- STe2Zn3 in P3m1: HSE12 computed lowest direct bandgap 1.547 eV
- Al7BiP2Sb4 in R3m: r²SCAN (remark: doubtful: the gap is so narrow that the bands may be inverted) conduction-band effective mass 0.14 m_0
- F6K2NaU in Fm-3m: HSE06 largest atomic spin magnetic moment 2.303 Bohr magnetons
- Cd2GaLiS4 in I-4: r²SCAN average volume per atom 22.5 Å3/atom
- C26H8I2F14N2O4 in P-1: r²SCAN+D4 (remark: doubtful) hole effective mass (harmonic mean over directions) 4.865 m_0
- Cs3NbO4 in I-42m: PBEsol formation enthalpy -2.22 eV atom⁻¹
- barium nickelate in P63mc, +1% biaxial strain in the (10-10) plane: DD-PBE0 computed bandgap energy 2.92 eV
- BeZn5Se2Te4 in P3m1: PET-MAD-S 1.6 (machine-learned potential) average volume per atom 25.6 Å3/atom
- Ge2MgPt4Sc in Amm2: PET-OMAD-S (machine-learned potential) average volume per atom 16.2 Å3/atom
- AlCo8Nb2Ta in R3m, +1% uniaxial strain along [0001]: SCAN average DOS within approximately ±0.4 eV of the Fermi level 0.914 states/eV per atom, spin polarisation in the vicinity of the Fermi level -3.60 %, largest atomic spin magnetic moment 1.324 Bohr magnetons
- AgMg5 in I4/mcm: r²SCAN crystal density 2.828 g cm⁻³, mean nearest-neighbour distance 2.860 Å, unit-cell edge length a 6.864 Å, c lattice constant 11.43 Å, mean radius of the first coordination shell around the magnesium site 3.074 Å
- AuSbTe in C2/m: PBEsol average DOS within approximately ±0.2 eV of the Fermi level 0.297 states/eV per atom
- CaMgRb2Sb2 in P-4m2: HSE06 average volume per atom 37.5 Å3/atom
- Sb2Se2Te in R-3m, +1% uniaxial strain along [0001]: r²SCAN+D3(BJ) total energy per atom referenced to zero strain 0.260 meV per atom, tension-positive uniaxial stress 0.302 GPa
- CoPd4Ni8 in C2/m: PBEsol unit-cell edge length a 8.081 Å, cell length b 3.611 Å, c lattice constant 10.54 Å, crystal density 10.34 g cm⁻³, mean nearest-neighbour distance 2.521 Å, β (conventional cell) 94.55 degrees
- MgO6PbTaY in F-43m: HSE06 formation enthalpy -2.60 eV atom⁻¹
- ordered Mg0.5Zn1.5MnSSe2 in Cm, on the lattice of MgZn3Cd2S2Se4: r²SCAN hole effective mass (harmonic mean over directions) 0.436 m_0, largest atomic spin magnetic moment 4.430 Bohr magnetons
- O3PbZn in R3c, on the lattice of ZnMoO3: r²SCAN computed lowest direct bandgap 0.228 eV
- LaCuF4 in P4/mmm: RPA@r²SCAN (remark: doubtful: it includes the strain energy of another functional's geometry) formation enthalpy -3.14 eV atom⁻¹
- Ca3Ga3Si2SbO14 in P321: HSE06 unit-cell edge length a 8.130 Å, c lattice constant 4.998 Å, crystal density 4.245 g cm⁻³, mean nearest-neighbour distance 1.820 Å, shortest Ga–neighbor distance in the first coordination shell 1.833 Å, maximum first-shell Ga–neighbour separation r_max 1.858 Å
- Ir8Ni3 in C2/m, +1.5% uniaxial strain along [001], other dimensions held: r²SCAN average DOS within approximately ±0.4 eV of the Fermi level 1.179 states/eV per atom, total energy per atom referenced to zero strain 4.540 meV per atom, tension-positive uniaxial stress 7.252 GPa
- Al2Ca2Te5 in P-3m1, -1.6% biaxial strain in the (0001) plane: HSE06+D3 computed lowest direct bandgap 1.194 eV, total energy per atom referenced to zero strain 4.032 meV per atom, ⟨σ_∥⟩ (tension positive) -1.232 GPa
- LiFeBr2I2 in C2: HSE06 average volume per atom 39.3 Å3/atom
- C48H20Cl4 in P-1: HSE06+D3(BJ) computed lowest direct bandgap 2.769 eV, hole effective mass (harmonic mean over directions) 5.094 m_0